compound, system, functional, remark, highest temperature of the ALD window (scanned from 50 to 400 °C) [°C]
"thermal ALD of Ir on Ir(111) from Ir(CH2CHCH2)(CO)3, then HI, then H2", "doses: 10 Pa for 2 s then 100 Pa for 10 s then 100 Pa for 10 s, with 5 s purges", a mean-field microkinetic model on r2SCAN+rVV10//rev-vdW-DF2 (worse than guessing on published processes), "this model missed its lab check; the model has no sink for the precursor's carbon, so any that stays limits growth; no sign that the precursor is stable; near this end, growth that counts as self-limited may still rise with the dose", 300